With LDA, we obtain for AlN:Ca,Si (16.7 and 16.7 cat%, respectively), layered hexagonal structure with the layers fixed flat (Al$_{32}$Ca$_{8}$Si$_{8}$N$_{48}$ SQS supercell, one configuration, coherent with wurtzite (0001) at +2% biaxial strain) (remark: not checked against measurements) a total energy relative to the wurtzite-structure film of 319.8 meV per formula unit.